Calculated properties

With r²SCANh, we obtain for W2Sb2O9 in Pbcn an E_form of -1.93 eV/atom.
With r²SCAN+rVV10, we obtain for La4Ni3Sb8 in I-42m a cell volume per atom of 25.7 Å³/atom.
Calculations on Sc2GeSe in Cmcm with r²SCAN yield a shear modulus of 55 GPa and a modulus of elasticity in tension of 138 GPa.
With Eliashberg theory (on r²SCAN's linear response, with PBEsol's spin-orbit correction), we obtain for Ta2V2C3 in C2/m a r2SCAN electronic specific heat coefficient γ, including any spin-orbit correction of 12.00 mJ/(mol K²), an anisotropic Eliashberg T_c (r2SCAN, with any spin-orbit correction) of 1.8 K, an electron-phonon coupling constant λ of 0.47, an isotropic Migdal–Eliashberg critical temperature of 1.5 K, a clean-limit London penetration depth (r2SCAN, with any spin-orbit correction) of 58 nm and an intrinsic coherence length ξ_0 (r²SCAN, SOC-corrected where applicable) of 249 nm.
Calculations on the Ta-Mn compound TaMn3 in P3m1 with r²SCAN yield a shear modulus of 103 GPa and a modulus of elasticity in tension of 233 GPa.
With r²SCAN+rVV10, we obtain for Sr2CdBr6 (strontium cadmium bromide) in P-3 a theoretical band gap of 3.27 eV.
With HSE06, we obtain for SmIO5 in C2/c (remark: 4f levels left out) a theoretical direct gap E_g^dir of 3.45 eV and a theoretical band gap with SOC of 3.27 eV.
With HSE06, we obtain for CsNO3 in Pmmn a theoretical direct gap E_g^dir of 5.14 eV.
Calculations on Cd2Sn2SbP3 in C2 with perturbation theory (r²SCAN) yield an ε_inf specified in the AMSET settings of 12.7.
With HSE06, we obtain for the La-Sn compound La4Sn3 in I-43d an E_form of -0.94 eV/atom.
With r²SCANh, we obtain for CuFeO3 (copper iron oxide) in R-3 a magnetic moment of 0.60 μB per atom.
Calculations on La2Al2Ge3 (lanthanum aluminum germanide) in C2/m with r²SCAN+rVV10 yield a theoretical band gap of 0.00 eV.
Calculations on the Na-Zn-Ga compound NaZn3Ga2 in P6/mmm with r²SCAN yield a density of 5.53 g/cc, a formation energy with respect to competing phases of 125 meV per atom, a cohesive energy of 1.88 eV/atom and a N(E_F) of 0.32 per eV per atom.
Calculations on NaZn2GaTe4 (sodium zinc gallium telluride) in I-42m with AMSET without the carriers' screening of phonons (r²SCAN's bands fitted to HSE06's, with spin-orbit coupling) yield an AMSET-calculated hole mobility μ_h at room temperature of 34 cm2/V·s, an AMSET-predicted Seebeck coefficient α at n_h = 10¹⁹ cm⁻³ and T = 300 K of 293 μV K⁻¹, a μ_h (AMSET, 300 K, second-best axis) of 30 cm2/V·s, an inverse hole lifetime due to polar phonons in the impurity-free crystal at room temperature of 68.0 per ps, a POP share of the total hole scattering rate at room temperature (pure crystal) of 91 % and an AMSET electrical conductivity at room temperature for a hole concentration of 10¹⁹ cm⁻³ of 39 S/cm.
Calculations on Cu2ZnGeTe2S2 in Pmn2_1 (temperature: 600, carriers: electrons, doping: 19) with r²SCAN yield an AMSET electron mobility along the second-best axis at 600 K of 25 cm2/V·s, a polar optical phonon (POP) fraction of intrinsic electron scattering at 600 K of 75 %, an intrinsic electron–polar-phonon scattering rate at 600 K of 74.8 per ps, an AMSET-calculated mobility at 600 K for an electron concentration of 10¹⁹ cm⁻³ of 18 cm2/V·s, a σ (AMSET, n_e = 10¹⁹ cm⁻³, T = 600 K) of 29 S/cm and a maximum n-type power factor along the best axis at 600 K (AMSET) of 32.0 μW/(cm K²).
With r²SCAN, we obtain for a (100) slab of IrSi (iridium silicide) in P2_13 a γ_surf of 1.43 J m⁻².